DFT results

Q: What does r2SCAN meta-GGA give for a two-dimensional structure of CrSBr?
A: The lattice constant a is 3.534 Å, the lattice constant b is 4.752 Å, the mean distance to the nearest neighbour is 2.431 Å, the height between the outermost atoms is 5.609 Å, the shortest distance from Cr to its first shell of neighbours is 2.391 Å and the longest distance from Cr to its first shell of neighbours is 2.512 Å.